Simulation summary

| crystal | space group | system | method | calculated minimum direct energy gap [eV] |
|---|---|---|---|---|
| SbS2 | C2/m, #12 | freestanding sheet, 4L | HSE06+D3 | 1.725 |